DFT results

Crystal	Space group	System	Functional	Remark	Configurational energy (P63mc ordering taken as zero) [meV per atom]
As3 Ga4 Sb1	Cmc21, orthorhombic	-	GFN1-xTB (tight binding)	-	0.483
Ga2 S1 Te1	P-6m2, hexagonal	P3m1 order with 0% unlike pairs	DFT (LDA)	doubtful: it includes the strain energy of another functional's geometry	-0.401
As1 Hf1 Sb1 Ti1	P3m1, trigonal	P3m1 order with 38% unlike pairs	optB88-vdW	doubtful: it includes the strain energy of another functional's geometry	-104.5